First-principles data

[HSE06] rhombohedral Ca2BiSbO6 (R3, No. 146), Ca_Sb[0] center, periodic cell with 40 atoms: computed widest gap near the Fermi level = 1.603 eV, computed gap between filled and empty levels = 1.125 eV, net spin moment of the cell = 3 μB, largest spin moment on one atom = 0.337 μB
[r2SCAN+D3(BJ)+SOC] monoclinic BaCaMg (C2/m, No. 12), Zr_Ca center, on 1 of 12 sublattice sites: density of states within about 0.4 eV of the Fermi level = 1.220 states/eV per atom